{"compound": "B₃InP₂Sb₂", "space_group": "R3m, No. 160", "system": "Sn_{In} defect, 1 in 4", "method": "rVV10", "calculated electronic gap between occupied and empty levels [eV]": 0.000}
{"compound": "Ga4ScAlN6", "space_group": "Cm", "system": "C substituting for N (site 2 of 6), 1 in 18", "method": "HSE06+D3(BJ)-ATM", "calculated electronic gap between occupied and empty levels [eV]": 2.083, "total spin magnetic moment of the cell [μB]": 1, "largest local spin magnetic moment μ_spin [μB]": 0.453}
{"compound": "CuAu-I-type AsGa₂Sb", "system": "S_{Sb} defect, 1 in 8", "method": "DFT-PBE", "calculated electronic gap between occupied and empty levels [eV]": 0.000}
{"compound": "In3NP2", "space_group": "Pm", "system": "O substituting for N (site 2 of 2), 1 in 4", "method": "DFT (r2SCAN)", "calculated electronic gap between occupied and empty levels [eV]": 0.000}
{"compound": "Cd2STe", "space_group": "R3m", "system": "neutral H interstitial, 28-atom cell", "method": "DFT-PBEsol", "calculated electronic gap between occupied and empty levels [eV]": 0.000}
{"compound": "S₂Ta", "system": "neutral V_{S} defect in a sheet, under +4% of biaxial strain in its plane, 36-atom cell", "method": "WC", "calculated electronic gap between occupied and empty levels [eV]": 0.000}
{"compound": "MoSiSn", "space_group": "P3₂12, No. 153", "system": "Al_{Sn} defect, 16.7% Al", "method": "DFT-PBE", "calculated electronic gap between occupied and empty levels [eV]": 0.000}
{"compound": "AgAsSr", "space_group": "P6₃/mmc, No. 194", "system": "neutral As_{Ag} defect, 24-atom cell", "method": "PW91", "calculated electronic gap between occupied and empty levels [eV]": 0.104}
{"compound": "Cd₃Se₂Te", "space_group": "P2₁, No. 4", "system": "S_{Se} defect (site 1 of 2), 1 in 8", "method": "DFT-PBEsol", "calculated electronic gap between occupied and empty levels [eV]": 0.193}
{"compound": "TiSnS3Se", "space_group": "P3m1", "system": "neutral Sn-on-Se antisite, 24-atom cell", "method": "PBE+D3(BJ)", "calculated electronic gap between occupied and empty levels [eV]": 0.000}
{"compound": "C₄SiSn₃", "space_group": "P-43m, No. 215", "system": "neutral V_{Si} defect, 32-atom cell", "method": "hybrid DFT (HSE06)", "calculated electronic gap between occupied and empty levels [eV]": 0.188, "total spin magnetic moment of the cell [μB]": 3.999, "largest local spin magnetic moment μ_spin [μB]": 0.398}
{"compound": "As₅GaIn₅Sb", "space_group": "P3m1, No. 156", "method": "HSE06+D3(BJ)-ATM", "calculated electronic gap between occupied and empty levels [eV]": 0.000}
{"compound": "AlGa₃In₂Sb₆", "space_group": "P3m1, No. 156", "system": "neutral V_{Ga} defect (site 2 of 3), 36-atom cell", "method": "DFT (LDA)", "calculated electronic gap between occupied and empty levels [eV]": 0.000}
{"compound": "Ga5AlSb6", "space_group": "P3m1", "system": "Pb substituting for Ga (site 4 of 5), 1 in 15", "method": "revPBE", "calculated electronic gap between occupied and empty levels [eV]": 0.000}
{"compound": "Al₂In₂OS₅", "space_group": "C2, No. 5", "system": "Sn_{In} defect, 25% Sn", "method": "DFT (r2SCAN)", "calculated electronic gap between occupied and empty levels [eV]": 0.000}
{"compound": "Sn2GeSi5", "space_group": "Cm", "method": "HSE06@PBE", "remark": "doubtful: the step to a band edge, which was taken from another method's bands, may not hold here", "calculated electronic gap between occupied and empty levels [eV]": 0.000}
{"compound": "SiGe", "space_group": "Cm", "system": "neutral Si vacancy (site 3 of 5), 30-atom cell", "method": "DFT (r2SCAN)", "remark": "doubtful: the moment doesn't fit the electron count, so bands are partly filled on this k-mesh", "calculated electronic gap between occupied and empty levels [eV]": 0.000}
{"compound": "MoSe₈W₃", "space_group": "Pmm2, No. 25", "system": "Br_{Se} defect (site 4 of 4), 12.5% Br", "method": "GFN1-xTB (tight binding)", "calculated electronic gap between occupied and empty levels [eV]": 0.000}
{"compound": "TlAlPAs", "space_group": "P3m1", "system": "neutral Tl vacancy, 36-atom cell", "method": "DFT (LDA)", "calculated electronic gap between occupied and empty levels [eV]": 0.000}
{"compound": "rhombohedral Bi2Se3", "space_group": "R-3m", "system": "Cl substituting for Se (3-fold site), under -1% of biaxial strain in the (0001) plane, 16.7% Cl", "method": "PBE+D3", "calculated electronic gap between occupied and empty levels [eV]": 0.000}
{"compound": "Na2Mn2AsSb", "space_group": "P4mm", "system": "Pb substituting for As, 1 in 4", "method": "DFT (LDA)", "calculated electronic gap between occupied and empty levels [eV]": 0.000}
{"compound": "2H-Ge", "system": "neutral V_{Ge} defect, under +1.2% of biaxial strain in the (0001) plane, 36-atom cell", "method": "AM05", "calculated electronic gap between occupied and empty levels [eV]": 0.000}
{"compound": "HfSSe₃Sn", "space_group": "P3m1, No. 156", "system": "As_{Se} defect (site 1 of 3), 1 in 12", "method": "PBE+D3(BJ)", "calculated electronic gap between occupied and empty levels [eV]": 0.000}
{"compound": "Ir2ZnB2", "space_group": "I4/mmm", "system": "Mg substituting for Zn, 1 in 5", "method": "hybrid DFT (HSE06)", "calculated electronic gap between occupied and empty levels [eV]": 0.000}
{"compound": "AlAs₂Ga₂P", "space_group": "P3m1, No. 156", "system": "neutral Ga_{As} defect (next to 3 Al and 1 Ga), 24-atom cell", "method": "DFT-PBEsol", "calculated electronic gap between occupied and empty levels [eV]": 0.000}
{"compound": "GaInPSb", "space_group": "P3m1, No. 156", "method": "DFT-PBE", "calculated electronic gap between occupied and empty levels [eV]": 0.000}
{"compound": "alpha-quartz GeO₂", "system": "N_{O} defect, 1 in 18", "method": "r²SCAN+D3(BJ)", "calculated electronic gap between occupied and empty levels [eV]": 2.067}
{"compound": "CdPb₂S₂Se", "space_group": "P-3m1, No. 164", "system": "neutral Pbᵢ defect, 24-atom cell", "method": "DFT-PBEsol", "calculated electronic gap between occupied and empty levels [eV]": 0.000, "calculated largest gap near EF [eV]": 0.369}
{"compound": "Hg₃Te₄Zn", "space_group": "P-43m, No. 215", "system": "Al_{Hg} defect, 16.7% Al", "method": "DFT-PBEsol", "calculated electronic gap between occupied and empty levels [eV]": 0.000}
{"compound": "B20 CoSi", "space_group": "P2₁3, No. 198", "method": "DFT-PBEsol", "calculated electronic gap between occupied and empty levels [eV]": 0.000}
{"compound": "Te-I", "system": "I_{Te} defect, 1 in 27", "method": "r²SCAN+D3(BJ)", "calculated electronic gap between occupied and empty levels [eV]": 0.000}
{"compound": "Ga4Al2P5Sb", "space_group": "P1", "system": "neutral Sb-on-Ga antisite (site 2 of 4), 24-atom cell", "method": "DFT-PBEsol", "calculated electronic gap between occupied and empty levels [eV]": 0.000, "calculated largest gap near EF [eV]": 0.263}